At the DFT-PBEsol level, MgBeSi2As4 (I-4) (-1% biaxial strain in the (001) plane) shows a hole conductivity effective mass (directional harmonic mean) of 0.244 m0, an E(ε) − E(0) of 1.430 meV per atom and a ⟨σ$_{∥}$⟩ (tension positive) of -1.069 GPa. At the DFT-PBEsol level, K$_{3}$SbO$_{4}$ (P-43n) (ε$_{biax}$ = -4.5% in the (001) plane, all other strains zero) (remark: doubtful) shows a hole conductivity effective mass (directional harmonic mean) of 4.526 m0. At the DFT-PBEsol level, Cu$_{2}$MgSiS$_{4}$ (Pmn2$_{1}$) (ε$_{biax}$ = +1% in the (001) plane, all other strains zero) shows a hole conductivity effective mass (directional harmonic mean) of 0.746 m0, an E(ε) − E(0) of 1.911 meV per atom and a ⟨σ$_{∥}$⟩ (tension positive) of 1.799 GPa. According to TM, PbSi$_{4}$O$_{9}$ (P-6c2) has a hole conductivity effective mass (directional harmonic mean) of 2.931 m0. According to rVV10, C8H8N2Se2 (C2/c) (at 3 GPa) (remark: doubtful) has a hole conductivity effective mass (directional harmonic mean) of 1.782 m0. At the DFT-r2SCAN level, Sn2Nb2O7 (C2/m) shows a hole conductivity effective mass (directional harmonic mean) of 0.731 m0. According to DFT-PBEsol, SrSc2O4 (Ama2) has a hole conductivity effective mass (directional harmonic mean) of 4.846 m0. According to DFT (LDA), Al$_{4}$ZnP$_{4}$S (R3m) has a hole conductivity effective mass (directional harmonic mean) of 0.422 m0.